With r2SCAN+rVV10, we obtain for ordered Mg0.8Hg0.2Se in I-4m2 a proportion of the equilibrium crystal habit covered by {001} faces of 41.2 %. Calculations on Rb3Nb(O2)4 in I-42m with r2SCAN+rVV10 yield a proportion of the equilibrium crystal habit covered by {001} faces of 6.7 %. Calculations on Sn3GaRb in I4mm with r2SCAN+rVV10 yield a proportion of the equilibrium crystal habit covered by {001} faces of 3.8 %. With r2SCAN, we obtain for CaCu2Ga2 in P4/nmm a proportion of the equilibrium crystal habit covered by {001} faces of 0.8 %. With r2SCAN+rVV10, we obtain for BiIn2As in I-42d a proportion of the equilibrium crystal habit covered by {001} faces of 2.4 %. Calculations on vysotskite (PdS) in P42/m with r2SCAN+rVV10 yield a proportion of the equilibrium crystal habit covered by {001} faces of 0.0 %. With r2SCAN+rVV10, we obtain for CdHg2 in I4/mmm a proportion of the equilibrium crystal habit covered by {001} faces of 0.0 %. With r2SCAN+rVV10, we obtain for CeNiSb2 in P4/nmm a proportion of the equilibrium crystal habit covered by {001} faces of 2 %. With r2SCAN, we obtain for ScLa4N4 in I4/m a proportion of the equilibrium crystal habit covered by {001} faces of 9.4 %. With r2SCAN+rVV10, we obtain for Cu2ZnSnSe4 in I-42m a proportion of the equilibrium crystal habit covered by {001} faces of 19.7 %. With r2SCAN+rVV10, we obtain for Al3AgTb in I-4m2 a proportion of the equilibrium crystal habit covered by {001} faces of 0.5 %. Calculations on InZn2NaTe4 in I-42m with r2SCAN+rVV10 yield a proportion of the equilibrium crystal habit covered by {001} faces of 1.4 %. Calculations on RuUSb2 in P4/nmm with r2SCAN+rVV10 yield a proportion of the equilibrium crystal habit covered by {001} faces of 6.7 %. With r2SCAN, we obtain for Nb2Ba3O7 in I4/mmm a proportion of the equilibrium crystal habit covered by {001} faces of 50.1 %. With r2SCAN, we obtain for Ni4NbTi4P4 in I4/m a proportion of the equilibrium crystal habit covered by {001} faces of 3 %. Calculations on rutile-type RhO2 with r2SCAN yield a proportion of the equilibrium crystal habit covered by {001} faces of 0.0 %.